Calculated properties

Q: What does DFT-PBEsol give for the (110) chromium disilicide surface in I4/mmm, no. 139 (6.5 Å slab) (remark: doubtful)?
A: The work function φ is 4.4 eV.
Experiment gives CrSi2 (P6222) a work function of 3.7 eV.

Q: What does revPBE+D3 give for a sheet of BiSbSTe2 in R3m (3 layers) (remark: doubtful)?
A: The work function φ is 6.1 eV.